* triclinic Zn3CdSSe2Te [P1, no. 1], -0.8% [001] uniaxial strain: PBEsol (remark: doubtful) direction-averaged optical dielectric constant 7.730, static refractive index n(0) averaged over directions 2.780
* rhombohedral W2NiAl3 [R-3m, no. 166]: optB88-vdW average volume per atom 14.0 Å^3/atom